DFT results

| compound | symmetry | case | theory | remark | formation energy [eV] |
|---|---|---|---|---|---|
| Si<sub>4</sub>CGe<sub>3</sub> | Amm2 | neutral missing germanium atom (site 2 of 2), 32-atom cell, from the pure elements | PET-MAD-S 1.6 (machine-learned potential) | - | 1.44 |
| WN | P6<sub>3</sub>/mmc | neutral interstitial hydrogen atom, 36-atom cell, N-rich | LAK | doubtful: it includes the strain energy of another functional's geometry | 2.26 |
| W<sub>3</sub>TaS<sub>8</sub> | Pmm2 | neutral missing tungsten atom (site 3 of 3), 24-atom cell, from the pure elements | SevenNet-0 (machine-learned potential) | doubtful: it includes the strain energy of another functional's geometry | 4.29 |
| ZrHf<sub>2</sub>Se<sub>6</sub> | P-3m1 | neutral missing selenium atom (site 1 of 3), 36-atom cell, from the pure elements | PBE+D3(BJ) | - | 3.86 |
| GeC<sub>7</sub> | P-43m | neutral missing carbon atom (next to 4 C), 32-atom cell, Ge-rich | PBEsol | doubtful: it includes the strain energy of another functional's geometry | 3.31 |
| TaMo | R-3m | neutral Mo-on-Ta antisite (next to 2 Mo and 6 Ta), 32-atom cell, Ta-rich | PBEsol | - | -0.18 |
| Ge<sub>3</sub>Si<sub>3</sub>N<sub>8</sub> | P-6 | neutral missing nitrogen atom (next to 2 Ge and 1 Si), 28-atom cell, from the pure elements | PBEsol | doubtful | 3.35 |
| Zn<sub>6</sub>S<sub>5</sub>Se | P3m1 | neutral missing sulfur atom (site 4 of 5), 36-atom cell, from the pure elements | PBE | doubtful: it includes the strain energy of another functional's geometry | 3.21 |
| Ta<sub>4</sub>C<sub>3</sub> | R3m | neutral missing tantalum atom (site 2 of 4), 28-atom cell, C-rich | MACE-MPA-0 (machine-learned potential) | - | 3.03 |
| rutile GeO2 | P42/mnm | neutral O vacancy, 24-atom cell, O-rich | LDA | doubtful: it includes the strain energy of another functional's geometry | 5.27 |
| Cu2WP2Cl2 | - | neutral Cl vacancy in a sheet, 28-atom cell, from the pure elements | PET-OMat-S (machine-learned potential) | doubtful: it relaxed to a cell whose proportions differ from the given one's by over 8% | 2.67 |
| Na<sub>2</sub>SeO<sub>4</sub> | Fddd | neutral missing oxygen atom, 28-atom cell, from the pure elements | PBEsol | - | 1.38 |
| Ti<sub>5</sub>ZrN<sub>6</sub> | C2/m | neutral zirconium antisite on the titanium site (site 1 of 3), 24-atom cell, from the pure elements | PBE | - | 0.24 |
| MoMn2Si | Fm-3m | neutral Si vacancy, 32-atom cell, from the pure elements | rev-vdW-DF2 | doubtful: it includes the strain energy of another functional's geometry | 4.18 |
| AgLaO<sub>2</sub> | P6<sub>3</sub>/mmc | neutral lanthanum antisite on the silver site, 32-atom cell, from the pure elements | PBE | - | -1.56 |
| CuAu-ordered Ga<sub>2</sub>PAs | P-4m2 | neutral arsenic antisite on the gallium site, 32-atom cell, from the pure elements | MACE-MPA-0 (machine-learned potential) | - | 1.73 |